We ran r²SCAN on ThMnB4 (Cmmm) and found that its volume per atom is 10.8 Å^3/atom.

When B2 La5 N6 (C2/m) is calculated with r²SCAN, the heat of formation is -1.54 eV per atom.

When Ba1 Hg1 Sn1 Te4 (I-4) is calculated with r²SCAN, the calculated smallest direct gap is 0.59 eV.

We ran HSE06 on Be2 Br4 Ra1 Se1 (P-421m) and found that its calculated smallest direct gap is 3.95 eV.

When B2 Co1 Fe1 Nb2 (Pmc21) (no spin) is calculated with r²SCAN, the heat of formation is -0.43 eV per atom.

When As2S3 (C2) is calculated with HSE06, the calculated E_g is 2.10 eV. Measurements on As2S3 (amorphous) find an optical gap of 2.4 eV (298 K, Tauc gap, approximate, optical absorption).

When Cs3 Fe1 I2 Se2 (Immm) is calculated with r²SCAN+rVV10, the volumetric mass density is 4.13 g/cc, the signed distance to the hull of all other phases (positive above) is 26 meV per atom and the cohesive energy E_c is 3.31 eV per atom.

When Cs3 Mo6 Se7 (Amm2) is calculated with r²SCAN, the volumetric mass density is 4.86 g/cc, the signed distance to the hull of all other phases (positive above) is 81 meV per atom, the cohesive energy E_c is 4.18 eV per atom and the total density of states (TDOS) at E_F is 0.31 per eV per atom.

When S2 Ti1 Tl1 (R3m) is calculated with r²SCAN+rVV10, the volumetric mass density is 6.31 g/cc, the signed distance to the hull of all other phases (positive above) is 9 meV per atom, the cohesive energy E_c is 4.58 eV per atom and the total density of states (TDOS) at E_F is 0.59 per eV per atom.

When NaCd4P3 (R-3m) is calculated with r²SCAN, the volumetric mass density is 5.15 g/cc, the signed distance to the hull of all other phases (positive above) is -5 meV per atom and the cohesive energy E_c is 2.21 eV per atom.

We ran PBEsol on CrBe4Al (P63mc) and found that its volume per atom is 9.4 Å^3/atom.

We ran HSE06 on Li1 Na5 O3 (P-3m1) and found that its calculated smallest direct gap is 3.70 eV.

When Na1 Nb1 Se2 (P63/mmc) is calculated with r²SCAN+rVV10, the calculated smallest direct gap is 1.35 eV.

When CuFeS2 (copper iron sulfide) (I-42d) is calculated with r²SCAN linear response, mean field, the mean-field Néel temperature T_N from linear-response theory is 1131 K.

We ran PBE on Cs3VO4 (Pmn21) and found that its magnetic moment is 0.00 Bohr magnetons per atom.

We ran r²SCAN+U on RbPdCrF6 (F-43m) and found that its volumetric mass density is 4.33 g/cc and its signed distance to the hull of all other phases (positive above) is 38 meV per atom.

We ran PBEsol on AgI2(AsF6) (P2/m) and found that its heat of formation is -1.52 eV per atom.

We ran r²SCAN on B4 Ir2 Li7 Rh5 (Amm2) and found that its volume per atom is 12.4 Å^3/atom.

When Ba3 Dy4 O9 (R32) is calculated with r²SCAN (remark: 4f levels left out), the calculated E_g is 3.81 eV.

When V3O7 (trivanadium heptoxide) (P21/m) is calculated with r²SCAN+rVV10, the heat of formation is -2.53 eV per atom. Experiment gives V3O7 (C2/c) a formation enthalpy of -2327.9 kJ/mol (298 K).

When C2 K2 O6 Zn1 (R-3m) is calculated with r²SCAN+rVV10, the volumetric mass density is 3.38 g/cc, the signed distance to the hull of all other phases (positive above) is 9 meV per atom and the cohesive energy E_c is 5.07 eV per atom.

We ran r²SCAN+rVV10 on Cl10 Cs6 Cu3 (Fmmm) and found that its volumetric mass density is 3.56 g/cc, its signed distance to the hull of all other phases (positive above) is 31 meV per atom and its cohesive energy E_c is 3.33 eV per atom.

When Ca1 O5 Sr4 (R-3m) is calculated with HSE06, the calculated smallest direct gap is 4.99 eV, the volumetric mass density is 4.76 g/cc and the signed distance to the hull of all other phases (positive above) is 17 meV per atom.

When La1 Nb1 O6 Ra2 (C2/m) is calculated with HSE06, the heat of formation is -3.04 eV per atom.